Calculated properties

At the r²SCAN level, SnMnNb6 (Pm-3) shows a μ_Nb of -0.22 Bohr magnetons and a μ_Mn of 3.45 Bohr magnetons.
At the r2SCAN+U level, TiNa3Cl6 (P21/c) shows a B/G of 2.10, a vl of 4.16 km/s, a shear-wave speed cs of 2.25 km/s, a mean acoustic wave velocity of 2.51 km/s, a Debye temperature (ΘD) of 262 K and an amorphous limit of the lattice thermal conductivity of 0.60 W/(m K).
At the r²SCAN level, Ga2ZnRh4Cr (P4/mmm) shows a maximum ρλ over the transport axes of 25.6 ×10⁻¹⁶ Ω m².
According to r²SCAN, PtNi4Ta (F-43m) has an atomic volume of 12 Å³/atom.
At the r²SCAN level, In4Pd4Ba (I4/m) shows a Bader partial charge averaged over Ba sites of 1.41 e, a Bader partial charge averaged over Pd sites of -0.78 e and a Bader partial charge averaged over In sites of 0.42 e.
According to r2SCAN+rVV10, CaLa6Te8 (Fm-3m) has a Ca 3d partial density of states at the Fermi level per eV per Ca atom of 0.064, a La 5d partial density of states at the Fermi level per eV per La atom of 0.60, a La 4f partial density of states at the Fermi level per eV per La atom of 0.13, a Te 5s partial density of states at the Fermi level per eV per Te atom of 0.002 and a Te 5p partial density of states at the Fermi level per eV per Te atom of 0.042.
At the r²SCAN level, Zn2NiSc (Cmcm) shows a width of the hyperbolic frequency range of 0.00 eV and an interband ε2 averaged over 800–2500 nm of 36.
At the r²SCAN level, Sr2RuTaO6 (C2/m) shows a ρ of 7.30 g cm⁻³.
According to r²SCAN, Zn6Au3Ca2 (P-62m) has a width of the hyperbolic frequency range of 0.00 eV and an interband ε2 averaged over 800–2500 nm of 57.
According to r²SCAN, Eu2B5O9Br (Pnn2) has a rigidity modulus of 50.0 GPa, a Young's modulus (Y) of 123 GPa, a Poisson's ratio ν of 0.23, a ρ of 4.55 g cm⁻³, a K of 75.0 GPa and a universal anisotropy index A^U of 1.0. In the lab, it shows a density of 4.53 g/cm³ (single crystal, measured density).
At the r²SCAN level, MoCrGaC (P-6m2) shows a reflectance at a wavelength of 450 nm of 47 %, a reflectance at a wavelength of 550 nm of 46 %, a reflectance at a wavelength of 633 nm of 50 % and a reflectance at a wavelength of 650 nm of 50 %.
According to r²SCAN, CuPO4 (I-4) has a conduction-band effective mass of 5.80 m₀.
According to r²SCAN, Cu3PdCa2Ge4 (P-4m2) has a Ca 3d partial density of states at the Fermi level per eV per Ca atom of 0.34, a Pd 4d partial density of states at the Fermi level per eV per Pd atom of 0.35, a Cu 3d partial density of states at the Fermi level per eV per Cu atom of 0.14, a Ge 4s partial density of states at the Fermi level per eV per Ge atom of 0.067 and a Ge 4p partial density of states at the Fermi level per eV per Ge atom of 0.49.
According to r²SCAN, Zr8MoSn2 (Immm) has a plasma energy ħω_p of 2.58 eV, a √⟨v_F²⟩ of 2.40 ×10⁵ m/s, an electrical resistivity times electron MFP of 19.8 ×10⁻¹⁶ Ω m², a lowest free-carrier plasma energy of 1.91 eV, a largest principal value of ωp of 3.08 eV and a resistivity × MFP along the best axis of 13.7 ×10⁻¹⁶ Ω m².
According to r2SCAN shifted to the HSE06 gap, TiK2H2F8 (P21/c) has a long-wavelength index of refraction of 1.44, a high-frequency relative permittivity of 2.07, a refractive index at 589 nm of 1.45, a long-wavelength Δn of 0.035, an optical anisotropy Δn (589 nm) of 0.037 and a Vd of 62.
According to r2SCAN+U+rVV10 shifted to the HSE06 gap, ScMnTlBr6 (P-31c) has a direct-transition absorption onset at α = 1 × 10⁴ cm⁻¹ of 3.77 eV, a calculated E_onset − Eg of 0.10 eV, a direct-transition absorption onset at α = 10 × 10⁴ cm⁻¹ of 3.98 eV, a direct absorption coefficient at 589 nm of 0.00 per μm and a limiting efficiency of a 0.5-micrometre-thick solar cell based on the direct absorption spectrum of 0.3 %.